CuHg$_{2}$Cd$_{8}$MoTe$_{8}$Se$_{4}$ (Cm, No. 8), (010) face by r2SCAN+rVV10 => ionization energy 5.1 eV
LuHf$_{2}$ON$_{3}$ (Cmcm, No. 63), (001) face by r²SCAN => ionization energy 4.8 eV
MgWO$_{4}$ (C2/m, No. 12), (110) face by r²SCAN => ionization energy 7.1 eV
La3NTe3 (Pnma), (100) surface by r2SCAN+rVV10 => ionization energy 5.1 eV